HSE06 predicts that monoclinic ordered BeZnTe1.5Se0.5 (No. 6) has a calculated energy gap of 2.38 eV.
r²SCAN gives orthorhombic Ga4Au2YCa (No. 38) a lattice constant a of 6.637 Å, a b-axis lattice constant of 4.497 Å and a cell length c of 10.29 Å.
In experiments on Mn5Al8 (R3m), the formation enthalpy is -40.8 kcal/mol (298 K). r2SCAN+rVV10 predicts that γ2-Mn5Al8 (R3m) (remark: doubtful: it includes the strain energy of another functional's geometry) has a formation energy per atom of -0.17 eV atom⁻¹.
HSE06 gives the (11-20) surface of HgGa4Sb4Te (R3m) (6.5 Å film) a γ_surf of 0.44 J m⁻².